Calculations on the reaction H2S → SH* + H* (dissociative adsorption) on rutile TiO₂ (110) with no adsorbates (1.15 nm² simulation cell) with r2SCAN+rVV10 (remark: sensitive to the slab's thickness) yield a H-O distance at the transition state (a bond that the reaction forms) of 1.34 Å, a S-Ti distance at the transition state (a bond that the reaction forms) of 2.58 Å, a H-S distance at the transition state (a bond that the reaction breaks) of 1.54 Å and a lower bound on the transition state's imaginary frequency of 661 cm-1.